Computed values

When a thin (111)-oriented layer of Y2FeGa6 (thickness ≈ 15 Å, indices referred to the ordered cell, Al substituted for the outermost Ga) is calculated with PBEsol+DMFT, the maximum dynamically screened moment of a d shell in the paramagnetic state is 1.299 Bohr magnetons, the highest instantaneous on-site magnetic moment of the d electrons is 2.019 Bohr magnetons and the mass enhancement factor is 2.240.
When FeRuGa [Pm] is calculated with PBEsol+DMFT, the maximum dynamically screened moment of a d shell in the paramagnetic state is 2.416 Bohr magnetons and the highest instantaneous on-site magnetic moment of the d electrons is 2.682 Bohr magnetons.